Simulation summary

Within DFT-r2SCAN, the (B_Si–B_Si) defect complex in 3C-silicon carbide [No. 216] (3C polytype, charge 0, Cs symmetry, local vibrational mode: the 3rd highest of 4, mostly of atoms other than the defect's B and B, in a phonon gap) is found to have a fraction of the mode's kinetic energy on a C atom 1.64 Å from the defect's B atom (largest fraction among 3 such atoms) of 0.40, a squared amplitude of the normalized mass-weighted eigenvector on a C atom 1.64 Å from the defect B, 2nd largest of 3 such values of 0.24, a proportion of the vibrational mode's kinetic energy carried by the defect B with the larger separation from its closest C of 0.06 and a squared amplitude of the normalised mass-weighted eigenvector on a C atom 1.64 Å from the defect B, 3rd largest of 3 such values of 0.04.
S on Zn's site in zinc-blende ZnS [F-43m] (charge +2, Cs symmetry, local vibrational mode: the highest of 3 found about its light atoms, mainly a stretch of S-S) was studied in DFT-r2SCAN (remark: the structure may be metastable in r2SCAN; the ground state's spin is unsure; the defect has a further local mode, which wasn't calculated), where its normalised kinetic energy distribution (KED) weight in the mode for a neighbouring S atom 1.98 Å away from the defect's S equals 0.49, its proportion of the vibrational mode's kinetic energy localised on the sulfur of the defect equals 0.49 and its displacement angle θ relative to ⟨100⟩ (defect S) equals 6 deg.
The (H_i–Ti_Hf) defect complex in ferroelectric orthorhombic hafnia (charge +1, C1 symmetry, local vibrational mode: the 3rd highest of 3, a bend or wag of H across its bond to O) was studied in DFT-r2SCAN, where its proportion of the vibrational mode's kinetic energy localised on the hydrogen of the defect equals 0.88, its normalized kinetic energy distribution (KED) weight in the mode for a neighboring O atom 0.98 Å away from the defect's H equals 0.04 and its fraction of the mode's kinetic energy on a Ti atom 2.29 Å from the defect's H atom equals 0.02.
Within DFT-r2SCAN, B on Si's site in Si2N2O [Cmc21] (charge +1, C1 symmetry, local vibrational mode: the highest of 3, in a phonon gap) is found to have a normalized kinetic energy distribution (KED) weight in the mode for a neighboring N atom 1.59 Å away from the defect's B of 0.33, a normalized kinetic energy distribution (KED) weight in the mode for a neighboring N atom 1.64 Å away from the defect's B of 0.20, a proportion of the vibrational mode's kinetic energy localised on the boron of the defect of 0.19 and a normalized kinetic energy distribution (KED) weight in the mode for a neighboring N atom 1.58 Å away from the defect's B of 0.06.
Within DFT-r2SCAN, the (H_i–C_As) defect complex in aluminum arsenide (charge 0, C3v symmetry, local vibrational mode: the 4th highest of 9) is found to have a proportion of the vibrational mode's kinetic energy localised on the carbon of the defect of 0.54, a KE(Al)/KE(mode) for Al at 2.02 Å from defect C (maximum over 3 such atoms) of 0.13, a fraction of the mode's kinetic energy on an Al atom 2.02 Å from the defect's C (2nd largest fraction among 3 such atoms) of 0.13, a proportion of the vibrational mode's kinetic energy carried by an Al neighbour 2.02 Å away from the C of the defect (3rd greatest share of 3 such neighbours) of 0.12, a proportion of the vibrational mode's kinetic energy localised on the hydrogen of the defect of 0.04 and a displacement angle θ relative to ⟨111⟩ (defect C) of 0 deg.
Within DFT-r2SCAN, the (Si_Y–Hf_Y) defect complex in cubic yttria [No. 206] (charge 0, C1 symmetry, local vibrational mode: the 3rd highest of 3) is found to have a normalized kinetic energy distribution (KED) weight in the mode for a neighboring O atom 1.71 Å away from the defect's Si of 0.40, a kinetic energy distribution (KED) fraction for the more strongly contributing of 2 O atoms located 1.70 Å from the defect Si of 0.24, a proportion of the vibrational mode's kinetic energy localised on the silicon of the defect of 0.21, a mode kinetic energy fraction on O at 1.70 Å from the defect Si atom (lower value of 2 such neighbors) of 0.06 and a displacement angle θ relative to ⟨110⟩ (defect Si) of 20 deg.
Si on Ge's site in α-quartz GeO2 [P3121] (charge 0, C2 symmetry, local vibrational mode: the 8th highest of 10, in a phonon gap) was studied in DFT-r2SCAN, where its fractional contribution of a nearby germanium atom to the kinetic energy of the mode (lesser of 2 such contributions) equals 0.03.
Within DFT-r2SCAN, Be on Ga's site next to a vacancy of As in CuAu-I ordered InGaAs2 [P-4m2] (In and Ga in alternate (001) planes (the real alloy is mostly random), charge 0, Cs symmetry, local vibrational mode: the highest of 3, mainly a stretch of As-Be) is found to have a proportion of the vibrational mode's kinetic energy localised on the beryllium of the defect of 0.93, a normalized kinetic energy distribution (KED) weight in the mode for a neighboring As atom 2.22 Å away from the defect's Be of 0.05 and a tilt of the defect Be atom's oscillation direction away from the c-axis of 39 deg.
The point defect F_Te in cadmium telluride (charge +1, C2v symmetry, local vibrational mode: the 2nd highest of 2) was studied in DFT-r2SCAN, where its proportion of the vibrational mode's kinetic energy localised on the fluorine of the defect equals 0.68, its kinetic energy fraction of the mode localized on the larger contributor of the 2 Cd neighbors at 2.21 Å from the defect F equals 0.15, its fraction of the mode's kinetic energy on a Cd atom 2.21 Å from the defect's F atom (smaller fraction of 2 such atoms) equals 0.15 and its displacement angle θ relative to ⟨100⟩ (defect F) equals 0 deg.
The (Ca_Ga–B_Ga) defect complex in gallium nitride (charge 0, Cs symmetry, local vibrational mode: the 7th highest of 9, in a phonon gap) was studied in DFT-r2SCAN, where its proportion of the vibrational mode's kinetic energy localised on the boron of the defect equals 0.28, its normalized kinetic energy distribution (KED) weight in the mode for a neighboring N atom 1.44 Å away from the defect's B equals 0.22, its kinetic energy distribution (KED) fraction for the more strongly contributing of 2 N atoms located 1.54 Å from the defect B equals 0.14, its mode kinetic energy fraction on N at 1.54 Å from the defect B atom (lower value of 2 such neighbors) equals 0.14 and its tilt of the defect B atom's oscillation direction away from the c-axis equals 56 deg.
The (Cu_Zn–Al_Zn) defect complex in zinc oxide (charge +1, Cs symmetry, local vibrational mode: the 5th highest of 7, in a phonon gap) was studied in DFT-r2SCAN, where its normalized kinetic energy distribution (KED) weight in the mode for a neighboring O atom 1.77 Å away from the defect's Al equals 0.33, its normalized kinetic energy distribution (KED) weight in the mode for a neighboring O atom 1.80 Å away from the defect's Al equals 0.20, its proportion of the vibrational mode's kinetic energy localised on the aluminum of the defect equals 0.10, its kinetic energy distribution (KED) fraction for the more strongly contributing of 2 O atoms located 1.79 Å from the defect Al equals 0.08, its mode kinetic energy fraction on O at 1.79 Å from the defect Al atom (lower value of 2 such neighbors) equals 0.07 and its kinetic energy fraction of the mode localized on a Zn atom near the defect equals 0.03.
Within DFT-r2SCAN, the point defect C_S in 2H-tungsten disulfide (2H polytype, at the measured lattice, charge -1, C3v symmetry, local vibrational mode: the 2nd highest of 2) is found to have a proportion of the vibrational mode's kinetic energy localised on the carbon of the defect of 0.93 and a tilt of the defect C atom's oscillation direction away from the c-axis of 2 deg.